Calculated properties

[ωB97M-V/SMD//B3LYP-D4] aqueous oxidation of the Si-Si bond of SiF3-SiH2BH3⁻ (a cluster model of boron-doped silicon) by H2O2, 1 M etchant, +3 explicit H2O, multi-step oxidation (remark: this method missed its lab check): electronic energy of the pre-reaction complex with respect to the separated reactants = -25.3 kJ/mol, electronic energy change from the isolated reactants to the first TS (silicon–oxygen bond formation and hydrogen transfer) = -0.1 kJ/mol, relative electronic energy of the adduct intermediate (separated reactants set to zero) = 0.3 kJ/mol, ΔE(TS2) relative to separated reactants, Si-O formation with Si-Si and O-O cleavage and H transfer = 27.9 kJ/mol, electronic energy of the exit-channel complex relative to the separated-reactant asymptote = -553.1 kJ/mol
[ωB97M-V//ωB97X-D3(BJ)] the gas-phase dissociation CoEt(CO)4⁺ → CoEt(CO)3 + CO⁺ (remark: not checked against measurements; the double hybrid and the other functionals disagree): reaction energy for dissociation at 0 K = 7.84 eV
[r²SCAN] amorphous InGaZnO4 (cooled at 3 K/ps), O atom (bonded to 1 In, 1 Ga and 2 Zn; 3.80 Å from the defect) at an O vacancy (charge +2; the missing O was bonded to 2 In and 1 Ga; nearest metals Ga at 2.3 Å, In at 2.5 Å, Zn at 2.6 Å, In at 2.9 Å and Zn at 3.2 Å) (remark: such values missed their lab check; a learned potential made the glass; includes a lasting rearrangement of the glass): ¹⁷O C_Q = -3.17 MHz, asymmetry parameter of the nuclear quadrupole interaction = 0.83
[r²SCAN] gallium zinc oxide (amorphous, 1 Ga per 2 Zn), O atom (bonded to 4 Zn; 2.79 Å from the defect) at an O vacancy (charge +2; the missing O was bonded to 1 Ga and 3 Zn; nearest metals Ga at 2.1 Å, Zn at 2.3 Å, Zn at 2.4 Å, Zn at 2.5 Å and Zn at 3.2 Å) (remark: such values missed their lab check; a learned potential made the glass): ¹⁷O C_Q = -1.88 MHz, asymmetry parameter of the nuclear quadrupole interaction = 0.34
[DD-PBE0 on HSE06 geometries] monoclinic hafnium oxide, substitutional Nb on the Hf site neighboring substitutional C on the O site (Nb(Hf)–C(O)), charge +2, spin 1/2, on the O site with 3 Hf at a mean 2.08 Å, about C1 symmetry, nucleus: Hf with 7 O at 2.02 to 2.24 Å, 3.1 Å from the atom with the most spin: Voronoi spin population of the atom = 0.010 electrons
[ωB97M-V/SMD//B3LYP-D4] intermediate in the aqueous oxidation of the Si-As bond of SiH2(OH)-AsH2 (a cluster model of arsenic-doped silicon) by H2O2 with HF, 3 further explicit waters, etchant at 1 mol/L, its parts already together, multistep oxidation; at this point: adduct: WBI of the Si–As bond to the leaving group = 0.71, IAO charge on the central Si atom = 1.07 e, leaving As atom charge (IAO) = -0.24 e
[GGA-PBEsol] single Pt adatom at a type-A step edge (square microfacet) of Au(111) (remark: the same calculation in r2SCAN+rVV10 missed its lab check on barriers): activation energy for adatom hopping on the upper terrace = 0.173 eV, activation energy for adatom hopping along the foot of the step = 0.827 eV, interlayer hopping barrier Ea, upper step edge → lower terrace = 0.699 eV, additional step-edge barrier for hopping down, taken as descent saddle energy minus terrace saddle energy = 0.366 eV, downhill exchange barrier at the step, from the upper edge = 0.044 eV, excess energy of the exchange-descent transition state over the terrace-diffusion transition state = -0.289 eV
[r2SCAN+rVV10] hydroxylated α-Al2O3(0001), with 15.3 bridging OH per nm², reaction O-H* + BF3 → O-BF2* + HF (first ligand exchange), 1.37 nm² cell (remark: this method missed its lab check on barriers; a higher saddle may lie on the way): activation energy from the adsorbed state = 1.26 eV, transition state energy ETS referenced to the non-interacting reactants = -0.30 eV, Eb,rev from an intermediate state = 0.95 eV, overall ΔE‡ including the desorption step (greatest rise from any state to any that follows it) = 1.39 eV
[r2SCAN with HSE06 band edges] ordered Mg0.25Zn0.75Se in P-43m, Ru in an interstitial position (Ru(i)), alloy with ordered site occupancies, growth conditions best suited to forming the defect, μ_Ru − μ_Ru(elemental) = 0 eV (remark: a lower state may be missing; an unsure finite-size correction; not checked against measurements): formation energy at the VBM for charge state +3 = 1.24 eV
[rev-vdW-DF2//r2SCAN+rVV10] amorphous SiO2 with 1.4 free OH per nm², etch step (*O)2SiF2 + HF(g) → (*O)SiF3 + *OH (HF breaking the Si-O back bond; once the site has reacted with 1 HF), at the Si that starts bonded to F at 1.58, F at 1.58, O at 1.59 and O at 1.61 Å, whose 1.59 Å bond breaks, 1.45 nm² cell (remark: not checked against measurements; one patch of a glass that a learned potential made; one site of one small amorphous model; the surface is metastable, as it has a lower form): binding energy of the reactant to the surface (negative if bound) = -0.48 eV
[CCSD(T)//ωB97X-D3(BJ)] WFCl4⁻ + Cl dissociation channel of electron attachment to an isolated WFCl5 molecule (remark: not checked against measurements; a large triples correction): minimum energy thermochemically required for the reaction at 0 K = -1.11 eV
[r2SCAN+rVV10] initially clean Rh(100) after adsorption of 13.9 Br atoms per nm², reaction HBr(g) → Br(surface) + 1/2 H2(g), surface unit cell of 1.15 nm² (remark: this method missed its lab check; a rebuilt layer, which a real surface needn't reach; its electronic state is in doubt): average reaction energy from zero to this coverage = -0.98 eV
[ωB97M-V/SMD//B3LYP-D4 with 12 explicit outer waters and a learned potential's vibrations] aqueous conversion of [Sr(C4H4O6)(OH)(H2O)5]⁻ (dodecahedral, singlet, ligand bound by 2 carboxyl O, protonated at alcohol O ×2) to [Sr(C4H4O6)(OH)(H2O)5]⁻ (capped trigonal prismatic, singlet, ligand bound by 1 carboxyl O, protonated at alcohol O ×2), ligand, in any protonation state: L-tartrate (remark: not checked against measurements; unsure by about 10 kJ/mol): standard Gibbs energy change (ΔG°, 25 °C) = 6.0 kJ/mol
[r2SCAN on HSE06 geometries] hexagonal boron nitride, substitutional Be on the B site (Be(B)), at the measured lattice, charge 0, spin 1/2, about C2v symmetry, nucleus: N with 3 B at 1.44 to 1.47 Å, 4.45 Å from the atom with the most spin (remark: in a test radical the isotropic part was over 25% off the all-electron value): ¹⁴N isotropic hyperfine coupling constant = 5.44 MHz, nitrogen-14 anisotropic hyperfine parameter (A∥ − a)/2 = 4.63 MHz
[r²SCAN] indium zinc oxide (amorphous, 5 In per 1 Zn), O atom (bonded to 4 In; 3.08 Å from the defect) at interstitial H (charge +1; as a hydroxyl; nearest metals In at 2.5 Å, In at 2.6 Å, In at 2.7 Å, In at 2.8 Å and Zn at 2.9 Å) (remark: not checked against measurements; a learned potential made the glass; without the cell's charged background, about 0.2 eV higher per unit of positive charge; with the core hole its sign may differ): initial-state O 1s core-level shift (CLS) from the mean O binding energy in the defect-free film = 0.21 eV, change in the atom's initial-state O 1s binding energy on introducing the defect = 0.31 eV
[ωB97X-D3(BJ)] intermediate of the gas-phase ligand exchange Mo(CH2CHCH2)Cp(CO)2 + AlI3 → MoCpI(CO)2 + Al(CH2CHCH2)I2, 2S+1 = 1, both reactant-side and product-side bonds present: distance between the Mo and C atoms whose bond is broken in the reaction = 2.41 Å, Mo-C Mayer bond order (bond broken by the reaction) = 0.83, distance between the Al and I atoms whose bond is broken in the reaction = 2.60 Å, Al-I Mayer bond order (bond broken by the reaction) = 0.68, Mo-I bond distance (bond that forms during the reaction) = 2.79 Å, Mo-I Mayer bond order (bond formed by the reaction) = 0.72
[ωB97X-D3(BJ)] transition state of the gas-phase ligand exchange Rh(EtCp)(cod) + Al(CH3)3 → Rh(CH3)(cod) + Al(EtCp)(CH3)2, singlet path, step 1 of 2; cod: 1,5-cyclooctadiene: imag. freq. (abs. value) = 114 1/cm, q_Hirshfeld (first reactant fragment) = 0.28 e
[HSE] wurtzite aluminum nitride, substitutional Pt on the Al site (Pt(Al)), charge 0, spin 3/2, about C3v symmetry, nucleus: N with 4 Al at 1.89 to 1.91 Å, 3.11 Å from the atom with the most spin: smallest-magnitude principal value of the ¹⁴N hyperfine tensor = 1.51 MHz, intermediate-magnitude principal value of the ¹⁴N hyperfine tensor = 1.51 MHz, principal ¹⁴N hyperfine coupling constant of largest magnitude = 2.99 MHz, core-polarization correction to the ¹⁴N Fermi-contact hyperfine coupling = -0.42 MHz
[a mean-field microkinetic model on rev-vdW-DF2 (worse than guessing on published processes)] thermal ALD of MoSi2 on Mo/Si-terminated tetragonal MoSi2(110) from Mo(N(CH3)2)4, then Si2Cl6, then H2, doses: 10 Pa for 2 s then 100 Pa for 10 s then 100 Pa for 10 s, with 5 s purges (remark: this model missed its lab check; growth from the precursor alone may be false; the model has no sink for the precursor's carbon, so any that stays limits growth; some by-products' volatility is assumed; no growth of MoSi2, with solid Si3N4 favoured; that may be false, as this functional puts deposition too far uphill): net areal density of Mo atoms added per cycle at 100 °C = 0.00 atoms/nm², net areal density of Si atoms added per cycle at 100 °C = 0.00 atoms/nm², net areal density of Mo atoms added per cycle at 200 °C = 0.14 atoms/nm², net areal density of Si atoms added per cycle at 200 °C = 0.28 atoms/nm²
[rev-vdW-DF2] CH3CH(CH3)OH adsorbed on Ru(0001) precovered with 2.0 CH2CHCHCH2 per nm², 1.02 nm² cell: shortest O-Ru distance (adsorbate O, surface Ru) = 2.37 Å, maximum C-C bond length within the adsorbate = 1.52 Å, length of the C–O bond in the adsorbed state = 1.46 Å
[ωB97M-V//r2SCAN+rVV10] Si0.5Ge0.5(100)-(2×1) with its dimer atoms each bearing one F, etch step (*Ge)GeF3 + F2(g) → *GeF + GeF4(g) (F2 breaking the last Ge-Ge back bond; once the site has reacted with 2 F2), surface unit cell of 1.22 nm² (remark: not checked against measurements; one random arrangement of the alloy): reaction energy from the separated reactants to the separated products = -5.21 eV
[ωB97M-V/SMD//B3LYP-D4] water-phase oxidation of Ge-H in the SiGe model cluster GeH2(SiH3)-H by H2O2 with HCl, one-step oxidation mechanism, with 3 additional explicit waters, etchant as a preformed complex at 1 M (remark: this method missed its lab check; the change with temperature is unreliable; B3LYP-D4 and ωB97M-V disagree, so the saddle may be misplaced; probably too high, as this functional overestimates saddles with a long O-O bond; ωB97M-V's barriers for Ge and SiGe are far above those from measured etch rates): ΔG‡(80 °C, largest rise from reactants or any earlier minimum) = 137.6 kJ/mol, lg(k/s⁻¹) per bond from Eyring theory at 80 °C and c(preassociated etchant) = 1 mol/L = -7.5
[r²SCAN] gallium zinc oxide (amorphous, 1 Ga per 5 Zn), Zn atom (with a share of the trapped electrons; neighbours O at 1.99, 2.05 and 2.17 Å; nearest metal Zn at 2.42 Å; 4.03 Å from the defect) at interstitial H (charge -1; as a hydroxyl; nearest metals Zn at 2.5 Å, Zn at 2.5 Å, Zn at 3.3 Å, Zn at 3.4 Å and Zn at 3.6 Å) (remark: a learned potential made the glass; it may ionize in a larger cell; metals trap two of the electrons, and in HSE06 such forms are almost never as stable as charge +1): ns(defect) − ns(no defect) within the same atom's sphere = 0.10
[r2SCAN-D4//ωB97X-D3(BJ)] the gas-phase ligand exchange PtF6 + SiH2Cl2 → PtClF5 + SiH2ClF (remark: not checked against measurements; strong spin-orbit coupling is left out): enthalpy of reaction at 298 K = -116.1 kJ/mol